First-principles data

(CH3)2NNH2* dissociating to N(CH3)2* + NH2* on Ru(0001) carrying 1.9 preadsorbed (Cp) per square nanometre, periodic surface cell of 1.59 square nanometres | rev-vdW-DF2 (remark: this method missed its lab check on clean surfaces' barriers; any barrier to entering the layer is left out) | saddle-point energy with respect to the gaseous reactant: -0.91 eV
the reaction MoCp(CO)2(NO)* → Mo(CO)2(NO)* + (Cp)* on Mo(110) precovered with 9.1 CO per nm², 1.75 nm² cell | RPBE//rev-vdW-DF2 (remark: a lower path may have been missed; any barrier to entering the layer is left out; only an estimate, as no saddle converged) | saddle-point energy with respect to the gaseous reactant: 2.43 eV
reaction Ir(EtCp)(chd)* → Ir(cyclo[C(CHCH3)CHCHCHCH])(chd)* + H* on Ir(111) precovered with 5.6 CO per nm², 1.61 nm² cell, chd: 1,3-cyclohexadiene | rev-vdW-DF2 (remark: this method missed its lab check on clean surfaces' barriers; any barrier to entering the layer is left out) | saddle-point energy with respect to the gaseous reactant: -0.42 eV
transfer of one hydrogen atom from CH3OH* to the surface, leaving CH3O*, on Rh(111) initially covered with 1.9 EtCp groups/nm², periodic surface cell of 1.57 square nanometres | rev-vdW-DF2 (remark: this method missed its lab check on clean surfaces' barriers; any barrier to entering the layer is left out) | saddle-point energy with respect to the gaseous reactant: 0.15 eV